Simulation summary

crystal  symmetry  method  result
Cl6CsHg2Li  R-3  r²SCAN+rVV10  mean Bader basin volume V_Bader of Cs 38.1 Å³; mean Bader basin volume V_Bader of Li 3.7 Å³; mean Bader basin volume V_Bader of Hg 19.4 Å³; mean Bader basin volume V_Bader of Cl 30.7 Å³
HfNb2Ta  Fm-3m  r2SCAN  heat of formation 0.08 eV/atom
Pt3Ru3V2  Pmmm  r2SCAN  volume per atom 13.9 Å³/atom
In3Pt2Sc2Y  Amm2  r2SCAN  Y-site Vzz 7.20 ×10²¹ V/m²; Y-site field-gradient asymmetry parameter 0.57; Sc-site Vzz 3.75 ×10²¹ V/m²; Sc-site field-gradient asymmetry parameter 0.34; Sc quadrupolar coupling magnitude 19.9 MHz; max. NQR freq. (Sc) 4.22 MHz
Nb4Ta5Ti  C2/m  r2SCAN  C44 45.9 GPa; C55 49.1 GPa; C66 45.9 GPa; C15 1.7 GPa; C25 -0.5 GPa; C35 0.6 GPa
Ho(CO3)(OH)  P212121  r2SCAN  volume per atom 10.0 Å³/atom
BaMgSi2Zn2  P-3m1  r2SCAN  heat of formation -0.29 eV/atom
CLiMnNaO7P  P21  r²SCAN+U shifted to the HSE06 gap  refractive index at 589 nm for light polarized at 19° to a 1.61; index of refraction along b at a wavelength of 589 nm 1.76; principal refractive index at 589 nm (axis inclined 19° to c) 1.83
Rb2PbNiBr6  Fm-3m  HSE06  theoretical Eg (direct) 2.81 eV; theoretical Eg (with SOC) 2.53 eV
As2Se2S  R-3m  r²SCAN+rVV10  DOS-weighted average of E − E_VBM over occupied S 3p states -3.35 eV
FeNaTe3V  P21/m  r2SCAN  volume per atom 25.9 Å³/atom
AlTi3N4  Pm-3m  r2SCAN  3p-projected electron count per Al site in the occupied bands 0.8; centroid of the occupied Al 3p PDOS (EF = 0) -7.32 eV; 3d-projected electron count per Ti site in the occupied bands 2.5; centroid of the occupied Ti 3d PDOS (EF = 0) -4.29 eV; 2p-projected electron count per N site in the occupied bands 4.3; centroid of the occupied N 2p PDOS (EF = 0) -5.77 eV
CsLiBeBr4  P21/m  r²SCAN+rVV10  CBM effective mass 0.35 m₀
BrCu6IO8  Fm-3m  r2SCAN  shortest Cu–O distance 1.93 Å; shortest I–O distance 2.26 Å; shortest Cu–Br distance 3.27 Å
InIrPtSc  I-4m2  r2SCAN  shortest Ir–In distance 2.82 Å; shortest Sc–Ir distance 2.82 Å; shortest Sc–Pt distance 2.82 Å
Ag5CaZn7  Imm2  r2SCAN  unscreened plasma frequency 5.39 eV; Fermi velocity vF (rms) 7.64 ×10⁵ m/s; ρλ 14.1 ×10⁻¹⁶ Ω m²; minimum plasma frequency 5.20 eV; max. plasma freq. 5.57 eV; resistivity scaling figure of merit ρλ for the best axis 13.3 ×10⁻¹⁶ Ω m²
CuFeNi6  P-6m2  r2SCAN  volume-normalised absorption cross-section of a small spherical particle in water over 400–700 nm 14 μm²/μm³; volume-normalised absorption cross-section of a small spherical particle in water over 700–1350 nm 3.9 μm²/μm³
Bi2SrZn2  Fmmm  r²SCAN+rVV10  imaginary part of the interband dielectric function at 3 eV 15; imaginary part of the interband dielectric function at 5 eV 5.4
BiSY2  R-3m  r²SCAN+rVV10  Y-site Vzz 0.51 ×10²¹ V/m²; Y-site field-gradient asymmetry parameter 0.00; Bi-site Vzz 4.66 ×10²¹ V/m²; Bi-site field-gradient asymmetry parameter 0.00; Bi quadrupolar coupling magnitude 47.5 MHz; max. NQR freq. (Bi) 7.92 MHz
BaCdPF  P4/nmm  r2SCAN  average partial charge on barium by Bader partitioning 1.58 e; average partial charge on cadmium by Bader partitioning 0.50 e; average partial charge on phosphorus by Bader partitioning -1.22 e; average partial charge on fluorine by Bader partitioning -0.86 e
PtRhZr4  I422  r2SCAN  volume-normalised absorption cross-section of a small spherical particle in water over 400–700 nm 14 μm²/μm³; volume-normalised absorption cross-section of a small spherical particle in water over 700–1350 nm 4.4 μm²/μm³
CaCo2As2  I4/mmm  r2SCAN  reflectance at a wavelength of 450 nm 36 %; reflectance at a wavelength of 550 nm 48 %; reflectance at a wavelength of 633 nm 50 %; reflectance at a wavelength of 650 nm 50 %
Al7Cu2Mg3  R-3m  r2SCAN  volume-normalised absorption cross-section of a small spherical particle in water over 400–700 nm 6.2 μm²/μm³; volume-normalised absorption cross-section of a small spherical particle in water over 700–1350 nm 2.0 μm²/μm³
CaGa2Mg2Zn2  R-3m  r2SCAN  bulk modulus B0 54 GPa
B5NaO9Sr  P21/c  r²SCAN + SOC  valence-band spin splitting Δv 0.00 meV; k-linear spin-splitting coefficient of the valence band 0.00 eV Å; energy separation of the spin-split conduction bands 0.00 meV; coefficient α of the linear-in-k spin splitting in the conduction band 0.00 eV Å
AgCKO3  Pcca  r2SCAN  electron effective mass along [010] 1.7 m₀; effective electron mass in the c direction 2.6 m₀; electron effective mass along a 4.2 m₀
Fe14IrNi  Cmmm  r2SCAN  local magnetic moment on Ni 1.07 μ_B; local magnetic moment on Ir 0.75 μ_B
CoO13Te6  P-1  r²SCAN+U  CBM effective mass 4.70 m₀
Sr2PdAuN  P4/mmm  r2SCAN  N quadrupolar coupling magnitude 0.841 MHz; max. NQR freq. (N) 0.631 MHz
Sr6Sn2Ge  P-62m  r2SCAN  bulk modulus B0 30 GPa
CrMoV2  R-3m  r2SCAN  imaginary part of the interband dielectric function at 3 eV 27; imaginary part of the interband dielectric function at 5 eV 12
dolomite-type BaTi(BO3)2  R-3  r2SCAN  C11 293 GPa; C12 83.3 GPa; C13 72.7 GPa; C33 87.8 GPa; C44 25.1 GPa; C14 12.9 GPa